| Compound | Space group | Theory | Result |
|---|---|---|---|
| Ta₂SiC | Immm | r2SCAN | volumetric mass density 11.40 g cm⁻³; ⟨dNN⟩ 2.243 Å; a-axis length 2.979 Å; b-axis length 5.245 Å; unit cell dimension c 7.494 Å; average of the 2 shortest interatomic distances from the Ta site 2.077 Å |
| Sr2Ni2In5Sn | C2 | MACE-MPA-0 (machine-learned potential) | ΔEf -0.3 eV per atom |